{"formula": "MgIn2GeO6", "sg": "R3", "xc": "PBEsol", "remark": "doubtful", "direction-averaged hole mass m_h (harmonic mean) [mₑ]": 1.838}
{"formula": "PbAl2HfO6", "sg": "Imm2", "xc": "PBE", "calculated bandgap [eV]": 3.12}
{"formula": "HfWO4", "sg": "I-4m2", "xc": "LDA", "heat of formation [eV/atom]": -2.90}
{"formula": "W2Fe4ZnSn", "sg": "R-3m", "case": "ferromagnetic configuration", "xc": "PBE", "mean density of states in a window of roughly ±0.4 eV centred on E_F [states/eV per atom]": 0.700, "spin polarization P close to the Fermi level [%]": 31.47, "maximum local spin moment [μ_B]": 1.248}
{"formula": "PbRuO3", "sg": "I4/mcm", "xc": "revPBE", "net magnetization [μ_B/atom]": 0.27}
{"formula": "GeSi11", "sg": "P-4m2", "case": "+3.6% biaxial strain in the (001) plane, other dimensions held", "xc": "GFN1-xTB (tight binding)", "direction-averaged hole mass m_h (harmonic mean) [mₑ]": 0.295, "energy difference ΔE with respect to the unstrained lattice [meV atom⁻¹]": 28.75, "average in-plane stress (tensile positive) [GPa]": 5.061}
{"formula": "Zr2CN", "sg": "R-3m", "case": "-0.75% [11-20] uniaxial strain", "xc": "PBEsol", "cell parameter a [Å]": 3.262, "unit-cell parameter c [Å]": 16.02, "crystal density [g/cc]": 7.066, "mean NN distance [Å]": 2.300, "shortest Zr–neighbor distance in the first coordination shell [Å]": 2.297, "first-shell Zr bond distance (max.) [Å]": 2.317}
{"formula": "NaInS2", "sg": "Pna21", "xc": "PBEsol", "crystal density [g/cc]": 3.141, "mean NN distance [Å]": 2.526, "cell parameter a [Å]": 7.046, "lattice parameter b [Å]": 9.036, "unit-cell parameter c [Å]": 6.706, "Na-site bond length averaged over the 4 nearest neighbours [Å]": 2.748}
{"formula": "LiPSe2", "sg": "Cm", "xc": "PBEsol", "V/N [Å³/atom]": 19.3}
{"formula": "GeBiSbS4", "sg": "I-4m2", "xc": "PBE", "heat of formation [eV/atom]": -0.19}
{"formula": "BaPb2As2O8", "sg": "P1", "case": "+2% biaxial strain in (010), no Poisson relaxation", "xc": "PBE0@PBE", "calculated bandgap [eV]": 5.44}
{"formula": "HfTaTi2Si4", "sg": "Pmmm", "xc": "r²SCAN", "V/N [Å³/atom]": 15.5}
{"formula": "hexagonal diamond Sn", "sg": "P6_3/mmc", "xc": "PBEsol", "remark": "doubtful", "mean density of states in a window of roughly ±0.2 eV centred on E_F [states/eV per atom]": 0.049}
{"formula": "MgCoGeO4", "sg": "Imma", "xc": "PBEsol", "net magnetization [μ_B/atom]": 0.00}
{"formula": "PbZnSeTe", "sg": "Fmmm", "case": "at 4 GPa", "xc": "PBE", "mean density of states in a window of roughly ±0.2 eV centred on E_F [states/eV per atom]": 0.423}
{"formula": "GeSi4", "sg": "R-3m", "case": "+1.5% [1-100] uniaxial strain", "xc": "PBE", "energy difference ΔE with respect to the unstrained lattice [meV atom⁻¹]": 2.223, "uniaxial normal stress (compression negative) [GPa]": 2.249}
{"formula": "GeSiC2", "sg": "P3m1", "xc": "PBEsol", "V/N [Å³/atom]": 11.1}
{"formula": "InSbSe2", "sg": "P3m1", "xc": "PBE", "heat of formation [eV/atom]": -0.17}
{"formula": "TaNbAl6", "sg": "P4/mmm", "case": "ε_biax = -0.5% in the (001) plane", "xc": "RPBE", "mean density of states in a window of roughly ±0.2 eV centred on E_F [states/eV per atom]": 0.129}
{"formula": "ZrSnTe", "sg": "P4/nmm", "xc": "r²SCAN", "remark": "doubtful", "mean density of states in a window of roughly ±0.2 eV centred on E_F [states/eV per atom]": 0.187}
{"formula": "HfCoNiSi2", "sg": "I-4m2", "case": "+3% [001] uniaxial strain", "xc": "PBE", "mean density of states in a window of roughly ±0.2 eV centred on E_F [states/eV per atom]": 0.648, "spin polarization P close to the Fermi level [%]": 13.33, "maximum local spin moment [μ_B]": 0.378, "energy difference ΔE with respect to the unstrained lattice [meV atom⁻¹]": 7.202, "uniaxial normal stress (compression negative) [GPa]": 5.513}
{"formula": "Hg8Se2Te3S3", "sg": "Pm", "xc": "Stillinger-Weber (force field)", "bulk modulus [GPa]": 51}
{"formula": "Ga5AlN6", "sg": "Cm", "xc": "PBE", "static dielectric constant ε_0": 10.5}
{"formula": "NbSnS4", "case": "2D slab", "xc": "r²SCAN", "E_vac − E_F [eV]": 5.68}